Calculated properties

According to r2SCAN+U, cubic cesium plutonium bromide Cs3Pu4Br12 (Im-3) has a Pu local moment of 5.41 Bohr magnetons.